{"compound": "oxidation of the Si–C bond in low-k OSG (modeled as a Si(OSiH₃)(OH)₂-CH₃ cluster) by H₂O₂ in water", "system": "with 3 extra water molecules treated explicitly, 1 mol L⁻¹ etchant, oxidation via a multistep mechanism", "method": "PBE0-D3(BJ)/SMD//B3LYP-D4", "remark": "this method missed its lab check", "Gibbs energy change ΔG for forming the prereaction complex from the separated reactants at 25 °C [kJ/mol]": 14.3, "Gibbs free energy change for forming the intermediate adduct from the separated reactants at 25 °C [kJ/mol]": 94.5, "Gibbs energy of the second transition state relative to the separated reactants (C-O forms, Si-C breaks and O-O breaks, 25 °C) [kJ/mol]": 155.0, "ΔG(separated reactants → product complex) at 25 °C [kJ/mol]": -318.0}
{"compound": "the aqueous cleavage of the Al-N bond of AlCl2(H2O)-NH2 (a cluster model of AlN) by water", "system": "3 further explicit waters, in pure water, hydrolysis", "method": "LC-ωPBE-D3(BJ)/SMD//B3LYP-D4", "remark": "this method missed its lab check; includes the metal's uptake of water; the metal may hold too few waters", "Gibbs energy change ΔG for forming the prereaction complex from the separated reactants at 25 °C [kJ/mol]": -0.1, "Gibbs energy of the activated complex for aluminum–nitrogen bond rupture minus that of the isolated reactants at 25 °C [kJ/mol]": 35.4, "ΔG(separated reactants → product complex) at 25 °C [kJ/mol]": -16.6}
{"compound": "the aqueous cleavage of the Si-C bond of SiF3-CH2OH (a cluster model of a low-k film, as made or after a plasma) by F⁻", "system": "3 further explicit waters, etchant at 1 mol/L, associative path", "method": "ωB97M-V/C-PCM//B3LYP-D4", "remark": "this method missed its lab check", "Gibbs energy change ΔG for forming the prereaction complex from the separated reactants at 25 °C [kJ/mol]": 25.9, "Gibbs free energy of the first intermediate (adduct) relative to the separated reactants at 25 °C [kJ/mol]": -34.9, "G_rel(TS2) at 25 °C (Si–O bond making, isolated reactants = 0) [kJ/mol]": -17.0, "Gibbs energy ΔG of the 2nd intermediate (addition complex) relative to the infinitely separated reactants at 25 °C [kJ/mol]": -19.4, "free energy of transition state 3 relative to the isolated reactants, Si-C rupture and H transfer, 25 °C [kJ/mol]": 86.8, "ΔG(separated reactants → product complex) at 25 °C [kJ/mol]": -149.7}
{"compound": "aqueous oxidation of the Si(OH)₂-Si back bond at an edge site of an H-capped Si10 cluster modelling silicon (100), by H₂O₂ with F⁻", "system": "+3 explicit H2O, [preassociated etchant] = 1 M, stepwise oxidation", "method": "PBE0-D3(BJ)/SMD//B3LYP-D4", "remark": "this method missed its lab check", "Gibbs energy change ΔG for forming the prereaction complex from the separated reactants at 25 °C [kJ/mol]": -8.4, "ΔG_TS1 relative to the sum of the isolated reactants (Si–F bond making, T = 25 °C) [kJ/mol]": 36.5, "Gibbs free energy of the first intermediate (adduct) relative to the separated reactants at 25 °C [kJ/mol]": 17.1, "G_rel of the second TS (Si–Si bond rupture, 25 °C, zero at the isolated reactants) [kJ/mol]": 26.2, "relative Gibbs energy ΔG of INT2 (bond cleaved, incoming group bound to the central atom, 25 °C, separated reactants as zero) [kJ/mol]": 6.4, "Gibbs energy of the third transition state relative to the separated reactants (Si-O forms, O-O breaks and 2 H transfers, 25 °C) [kJ/mol]": 54.7}